Calculated properties

ωB97M-V/SMD//B3LYP-D4 gives Al–P bond cleavage in AlCl2(H2O)-PH2 (a cluster model of AlP) by HBr in aqueous solution (3 more waters included explicitly, 1 mol dm⁻³ etchant with its components already associated, metal first takes up the new ligand) (remark: this method missed its lab check; includes the metal's uptake of water; the metal may hold too few waters) a Gibbs energy of the reactant complex relative to the separated reactants (25 °C) of 9.0 kJ/mol, a Gibbs energy of the first transition state relative to the separated reactants (H transfer, 25 °C) of 32.0 kJ/mol, a Gibbs energy of the first intermediate relative to the separated reactants (with the bond whole and no new group other than water on the metal, 25 °C) of -91.3 kJ/mol, a Gibbs energy of the second transition state relative to the separated reactants (Al-Br forms, 25 °C) of -46.2 kJ/mol, a Gibbs energy of the second intermediate relative to the separated reactants (with the bond whole and a new group other than water on the metal, 25 °C) of -65.8 kJ/mol and a Gibbs energy of the third transition state relative to the separated reactants (Al-P breaks, 25 °C) of -64.5 kJ/mol.
LC-ωPBE-D3(BJ)/SMD//B3LYP-D4 predicts that the cleavage of the Ge–O bond in Ge(OH)<sub>3</sub>-OH by aqueous HF (with 3 extra explicit water molecules and 1 M etchant, via an associative route) (remark: this method missed its lab check) has a Gibbs energy of the reactant complex relative to the separated reactants (25 °C) of 16.8 kJ/mol, a Gibbs energy of the second intermediate relative to the separated reactants (adduct, 25 °C) of 6.2 kJ/mol and a Gibbs energy of the product complex relative to the separated reactants (25 °C) of 12.2 kJ/mol.
LC-ωPBE-D3(BJ)/SMD//B3LYP-D4 gives the reaction of H<sub>3</sub>PO<sub>4</sub> and H<sub>3</sub>O⁺ with Si(OH)<sub>2</sub>-O in the Si(OH)<sub>2</sub>O(SiH<sub>2</sub>O)<sub>3</sub> ring (cluster model of SiO<sub>2</sub>) in aqueous solution, breaking the Si-O bond (reactants plus 3 explicit H2O, preformed etchant complex conc. 1 M, associative mechanism) (remark: this method missed its lab check) a Gibbs energy of the reactant complex relative to the separated reactants (25 °C) of 29.7 kJ/mol, a Gibbs energy of the first transition state relative to the separated reactants (Si-O forms and H transfer, 25 °C) of 61.4 kJ/mol, a Gibbs energy of the first intermediate relative to the separated reactants (adduct, 25 °C) of 45.0 kJ/mol, a Gibbs energy of the second intermediate relative to the separated reactants (adduct, 25 °C) of 58.1 kJ/mol, a Gibbs energy of the third transition state relative to the separated reactants (Si-O breaks and 2 H transfers, 25 °C) of 63.4 kJ/mol and a Gibbs energy of the product complex relative to the separated reactants (25 °C) of 35.7 kJ/mol.
ωB97M-V/SMD//B3LYP-D4 gives acid hydrolysis of the Si–O bond in the SiO<sub>2</sub> cluster model Si(OH)F<sub>2</sub>-OSiH<sub>3</sub> by aqueous H<sub>3</sub>O⁺ (with 4 extra explicit water molecules and 1 M etchant, via an associative route) (remark: this method missed its lab check; probably too high, as the hydronium must stay beside the bond) a Gibbs energy of the reactant complex relative to the separated reactants (25 °C) of 22.4 kJ/mol, a Gibbs energy of the first transition state relative to the separated reactants (Si-O forms, 25 °C) of 50.7 kJ/mol, a Gibbs energy of the first intermediate relative to the separated reactants (adduct, 25 °C) of 37.5 kJ/mol, a Gibbs energy of the second intermediate relative to the separated reactants (adduct, 25 °C) of 52.0 kJ/mol, a Gibbs energy of the third intermediate relative to the separated reactants (adduct, 25 °C) of 54.1 kJ/mol and a Gibbs energy of the fourth transition state relative to the separated reactants (Si-O breaks, 25 °C) of 61.5 kJ/mol.
ωB97M-V/SMD//B3LYP-D4 gives neutral aqueous hydrolysis of Si(OH)<sub>3</sub>–N(CH<sub>3</sub>)SiH<sub>3</sub> (a cluster mimicking SiCN) at the Si–N bond (associative pathway in pure water, 3 extra explicit H2O) (remark: this method missed its lab check) a Gibbs energy of the reactant complex relative to the separated reactants (25 °C) of 12.4 kJ/mol, a Gibbs energy of the intermediate relative to the separated reactants (adduct, 25 °C) of 77.6 kJ/mol, a Gibbs energy of the second transition state relative to the separated reactants (Si-N breaks and 3 H transfers, 25 °C) of 80.6 kJ/mol and a Gibbs energy of the product complex relative to the separated reactants (25 °C) of -21.9 kJ/mol.
ωB97M-V/C-PCM//B3LYP-D4 predicts that the Si–C cleavage reaction Si(OH)<sub>2</sub>F–CH<sub>3</sub> + OH⁻ + N(CH<sub>3</sub>)<sub>4</sub>⁺ in water (cluster model of low-κ OSG) (reactants plus 3 explicit H2O, preformed etchant complex conc. 1 M, associative mechanism) (remark: this method missed its lab check) has a Gibbs energy of the reactant complex relative to the separated reactants (25 °C) of -27.7 kJ/mol, a Gibbs energy of the first transition state relative to the separated reactants (Si-O forms, 25 °C) of 18.0 kJ/mol, a Gibbs energy of the intermediate relative to the separated reactants (adduct, 25 °C) of -13.5 kJ/mol, a Gibbs energy of the second transition state relative to the separated reactants (Si-C breaks and H transfer, 25 °C) of 98.0 kJ/mol and a Gibbs energy of the product complex relative to the separated reactants (25 °C) of -120.0 kJ/mol.
ωB97M-V/C-PCM//B3LYP-D4 predicts that the Si(SiH<sub>3</sub>)(OH)<sub>2</sub>-SiH<sub>3</sub> + HO<sub>2</sub>⁻ reaction in water (Si–Si bond oxidation, silicon cluster model) (1 additional explicit water molecule(s), etchant 1 mol/L, stepwise oxidation) (remark: this method missed its lab check; with so few waters the separated reactants lie too high, so the etchant seems too reactive) has a Gibbs energy of the reactant complex relative to the separated reactants (25 °C) of -21.6 kJ/mol, a Gibbs energy of the intermediate relative to the separated reactants (adduct, 25 °C) of -27.9 kJ/mol, a Gibbs energy of the second transition state relative to the separated reactants (Si-O forms, Si-Si breaks, O-O breaks and H transfer, 25 °C) of -15.1 kJ/mol and a Gibbs energy of the product complex relative to the separated reactants (25 °C) of -572.6 kJ/mol.
r2SCAN-D4/SMD//B3LYP-D4 predicts that the aqueous cleavage of the Hf-O bond of Hf(OH)3-OAl(OH)2(H2O) (a cluster model of doped or mixed HfO2) by HF2⁻ (3 further explicit waters, etchant at 1 mol/L, a path on which the metal first binds the new group) (remark: this method missed its lab check; includes the metal's uptake of water; the metal may hold too few waters; forms with a further bridge, which can be much lower, were left out) has a Gibbs energy of the reactant complex relative to the separated reactants (25 °C) of -82.3 kJ/mol, a Gibbs energy of the first transition state relative to the separated reactants (Hf-F forms, 25 °C) of -45.0 kJ/mol, a Gibbs energy of the second transition state relative to the separated reactants (Hf-F forms, 25 °C) of -80.5 kJ/mol and a Gibbs energy of the third transition state relative to the separated reactants (Hf-O breaks, 25 °C) of -100.9 kJ/mol.
PBE0-D3(BJ)/SMD//B3LYP-D4 gives hydrolytic Si–O bond scission of Si(OH)<sub>3</sub>-OH by H<sub>3</sub>O⁺ in aqueous acid (with 6 extra explicit water molecules and 1 M etchant, via an associative route) (remark: this method missed its lab check; probably too high, as the hydronium must stay beside the bond) a Gibbs energy of the reactant complex relative to the separated reactants (25 °C) of 10.1 kJ/mol, a Gibbs energy of the first intermediate relative to the separated reactants (adduct, 25 °C) of 63.7 kJ/mol, a Gibbs energy of the second intermediate relative to the separated reactants (adduct, 25 °C) of 60.4 kJ/mol, a Gibbs energy of the third transition state relative to the separated reactants (Si-O breaks, 25 °C) of 64.0 kJ/mol and a Gibbs energy of the product complex relative to the separated reactants (25 °C) of 12.3 kJ/mol.
r2SCAN-D4/SMD//B3LYP-D4 predicts that aqueous-phase scission of the silicon–oxygen bond in Si(OH)<sub>3</sub>-OSi(OH)<sub>3</sub> (a molecular model for SiO<sub>2</sub>) by HF (with 4 extra explicit water molecules and 1 M etchant, via an associative route) (remark: this method missed its lab check) has a Gibbs energy of the reactant complex relative to the separated reactants (25 °C) of 2.1 kJ/mol, a Gibbs energy of the first transition state relative to the separated reactants (Si-F forms, 25 °C) of 46.6 kJ/mol, a Gibbs energy of the first intermediate relative to the separated reactants (adduct, 25 °C) of 15.7 kJ/mol, a Gibbs energy of the second transition state relative to the separated reactants (H transfer, 25 °C) of 24.7 kJ/mol, a Gibbs energy of the second intermediate relative to the separated reactants (adduct, 25 °C) of 27.6 kJ/mol and a Gibbs energy of the third transition state relative to the separated reactants (Si-O breaks, 25 °C) of 31.8 kJ/mol.
ωB97M-V/C-PCM//B3LYP-D4 gives the aqueous cleavage of the Si-H bond of SiH2(CH3)-H (a cluster model of hydrogen-rich SiC or SiCO) by OH⁻ (3 further explicit waters, etchant at 1 mol/L, associative path) (remark: this method missed its lab check) a Gibbs energy of the reactant complex relative to the separated reactants (25 °C) of 33.6 kJ/mol, a Gibbs energy of the first transition state relative to the separated reactants (Si-O forms, 25 °C) of 50.8 kJ/mol, a Gibbs energy of the first intermediate relative to the separated reactants (adduct, 25 °C) of 42.8 kJ/mol, a Gibbs energy of the second transition state relative to the separated reactants (Si-H breaks, 25 °C) of 61.3 kJ/mol, a Gibbs energy of the second intermediate relative to the separated reactants (with the bond broken and a new group on the center, 25 °C) of 37.3 kJ/mol and a Gibbs energy of the third transition state relative to the separated reactants (H transfer, 25 °C) of 37.5 kJ/mol.
r2SCAN-D4/SMD//B3LYP-D4 predicts that the aqueous cleavage of the Si-C bond of Si(OH)3-CH2F (a cluster model of a low-k film, as made or after a plasma) by F⁻ (3 further explicit waters, etchant at 1 mol/L, associative path) (remark: this method missed its lab check) has a Gibbs energy of the reactant complex relative to the separated reactants (25 °C) of -0.5 kJ/mol, a Gibbs energy of the first transition state relative to the separated reactants (Si-F forms, 25 °C) of 26.1 kJ/mol, a Gibbs energy of the intermediate relative to the separated reactants (adduct, 25 °C) of 17.3 kJ/mol, a Gibbs energy of the second transition state relative to the separated reactants (Si-C breaks and H transfer, 25 °C) of 121.1 kJ/mol and a Gibbs energy of the product complex relative to the separated reactants (25 °C) of -88.6 kJ/mol.